[HSE06 on r2SCAN geometries] am-InGaZnO4, Zn atom (bonded to 4 O; 3.21 Å from the defect) at an O vacancy holding one H (charge -1; as H on metal; the missing O was bonded to 3 In and 1 Zn; nearest metals Zn at 1.5 Å, Zn at 1.7 Å, Zn at 1.8 Å, Zn at 2.4 Å and Zn at 3.2 Å) (remark: such values missed their lab check; a learned potential made the glass; metals trap two of the electrons, and in HSE06 such forms are almost never as stable as charge +1; includes a lasting rearrangement of the glass): ⁶⁷Zn quadrupole coupling constant (C_Q) = 21.2 MHz